Computed values

compound, system, functional, remark, ground-state partial charge on Al from Bader analysis [e], "Bader charge on core-ionised Al, counting the hole's positive charge [e]", peak-to-peak variation of the initial-state aluminum 2p3/2 shift among like atoms [eV]
clean Al(111), "surface Al atom (bonded to 9 Al, and to B of the adsorbate; level with the adsorbate-free surface's top heavy atom; one of 2 alike) beside the adsorbed product of the step BH3 → BH2* + H*, θ = 0.91 nm⁻²", r2SCAN on r2SCAN+rVV10 geometries, the product may have lower forms, 0.94, -0.53, 0.13